compound & symmetry & system & theory & remark & result \\
\hline
Sn9Si3O16 & C222 & +3% biaxial strain in the (001) plane & r2SCAN+rVV10 & - & effective mass of electrons 0.56 m₀ \\
Co$_{2}$PdRuSi$_{8}$ & P4/mmm, tetragonal & - & MACE-MPA-0 (machine-learned potential) & without LO-TO splitting & ω$_{max}$(Γ) 361 cm-1 \\
Cr2PI & Pmn21 & - & SCAN & - & computed energy gap 0.0 eV \\
HfSe2 & - & sheet, +2.4% uniaxial strain in its plane, at right angles to a shortest lattice vector & DFT (LDA) & - & electron affinity χ 5.2 eV \\